We ran r²SCAN on Y3NbO7 (Imma, No. 74) and found that its crystal density is 5.31 g/cm3, its formation energy with respect to competing phases is 61 meV per atom and its cohesion energy is 7.11 eV atom⁻¹.
When ZrTe (I41md, No. 109) is calculated with r2SCAN+rVV10, the crystal density is 7.55 g/cm3, the formation energy with respect to competing phases is 14 meV per atom, the cohesion energy is 5.30 eV atom⁻¹ and the total density of states (TDOS) at E_F is 0.05 per eV per atom.
We ran r²SCAN on HfCu6Ga6 (Immm, No. 71) and found that its crystal density is 9.04 g/cm3, its formation energy with respect to competing phases is -25 meV per atom, its cohesion energy is 3.83 eV atom⁻¹ and its total density of states (TDOS) at E_F is 0.21 per eV per atom.
When Ti5O (C2/c, No. 15) is calculated with r²SCAN, the crystal density is 4.75 g/cm3, the formation energy with respect to competing phases is 12 meV per atom, the cohesion energy is 5.39 eV atom⁻¹ and the total density of states (TDOS) at E_F is 0.64 per eV per atom.
We ran r²SCAN on ordered Sc0.5Ga0.5N (Pna21, No. 33) and found that its crystal density is 4.64 g/cm3, its formation energy with respect to competing phases is 188 meV per atom and its cohesion energy is 5.34 eV atom⁻¹.
When Mg11Ti3O14 (R3, No. 146) is calculated with r²SCAN, the crystal density is 3.98 g/cm3, the formation energy with respect to competing phases is 91 meV per atom and the cohesion energy is 5.44 eV atom⁻¹.
When CdIn2Zr2S8 (C2221) is calculated with r2SCAN+rVV10, the crystal density is 4.24 g/cm3 and the cohesion energy is 4.54 eV atom⁻¹.
When Cs3BC7 (C2221, No. 20) is calculated with r2SCAN+rVV10, the crystal density is 2.36 g/cm3, the formation energy with respect to competing phases is 38 meV per atom, the cohesion energy is 5.79 eV atom⁻¹ and the total density of states (TDOS) at E_F is 0.25 per eV per atom.
When GeAs2O7 (P21/c, No. 14) is calculated with r2SCAN+rVV10, the crystal density is 4.24 g/cm3, the formation energy with respect to competing phases is 13 meV per atom and the cohesion energy is 4.46 eV atom⁻¹.
When NaSc6HfTa2C6Cl6 (C2/m, No. 12) is calculated with r²SCAN, the crystal density is 5.18 g/cm3, the cohesion energy is 6.15 eV atom⁻¹ and the total density of states (TDOS) at E_F is 0.139 per eV per atom.
When GaB6 (C2/m, No. 12) is calculated with r²SCAN, the crystal density is 3.57 g/cm3, the formation energy with respect to competing phases is 70 meV per atom, the cohesion energy is 5.64 eV atom⁻¹ and the total density of states (TDOS) at E_F is 0.06 per eV per atom.
When NaBTeO5 (C2/c, No. 15) is calculated with r²SCAN, the crystal density is 4.93 g/cm3, the formation energy with respect to competing phases is 59 meV per atom and the cohesion energy is 4.66 eV atom⁻¹.
We ran r2SCAN+rVV10 on AgCu2SbTe4 (I-42m, No. 121) and found that its crystal density is 6.20 g/cm3, its formation energy with respect to competing phases is 43 meV per atom, its cohesion energy is 3.08 eV atom⁻¹ and its total density of states (TDOS) at E_F is 0.12 per eV per atom.
We ran r²SCAN on YAlBr6 (C2/c) and found that its crystal density is 3.04 g/cm3, its formation energy with respect to competing phases is 6 meV per atom and its cohesion energy is 3.66 eV atom⁻¹.
We ran r²SCAN on Ba3AcAl8 (Pmma) and found that its crystal density is 4.39 g/cm3, its formation energy with respect to competing phases is 43 meV per atom and its cohesion energy is 3.49 eV atom⁻¹.
We ran r²SCAN on Ca4YNi8Si2 (I41/a, No. 88) and found that its crystal density is 5.58 g/cm3, its formation energy with respect to competing phases is 67 meV per atom, its cohesion energy is 4.28 eV atom⁻¹ and its total density of states (TDOS) at E_F is 0.55 per eV per atom.
We ran r²SCAN on BaSrSiO4 (P21/c) and found that its crystal density is 5.09 g/cm3, its formation energy with respect to competing phases is -13 meV per atom and its cohesion energy is 6.13 eV atom⁻¹.
When Ti3MoTe3O2F16 (P1, No. 1) is calculated with r2SCAN+rVV10, the crystal density is 4.01 g/cm3, the formation energy with respect to competing phases is 12 meV per atom and the cohesion energy is 4.83 eV atom⁻¹.
We ran r²SCAN on HgBeF4 (P21/c, No. 14) and found that its crystal density is 6.82 g/cm3, its formation energy with respect to competing phases is 16 meV per atom and its cohesion energy is 3.84 eV atom⁻¹.
When MnP-type PtGe is calculated with r2SCAN+rVV10, the crystal density is 13.71 g/cm3, the formation energy with respect to competing phases is -36 meV per atom, the cohesion energy is 5.57 eV atom⁻¹ and the total density of states (TDOS) at E_F is 0.23 per eV per atom.
We ran r²SCAN on Li6MgO4 (Fd-3m, No. 227) and found that its crystal density is 2.14 g/cm3, its formation energy with respect to competing phases is 89 meV per atom and its cohesion energy is 4.12 eV atom⁻¹.
When K2Li2BaNiAs2S2 (Pmma, No. 51) is calculated with r²SCAN, the crystal density is 3.52 g/cm3, the formation energy with respect to competing phases is 53 meV per atom and the cohesion energy is 3.47 eV atom⁻¹.
We ran r²SCAN on Na2NiGa6Al20O41 (C2/m, No. 12) and found that its crystal density is 4.15 g/cm3, its formation energy with respect to competing phases is 23 meV per atom and its cohesion energy is 5.94 eV atom⁻¹.
We ran r²SCAN on ZnH4As2O8 (Fdd2, No. 43) and found that its crystal density is 3.12 g/cm3 and its cohesion energy is 3.85 eV atom⁻¹.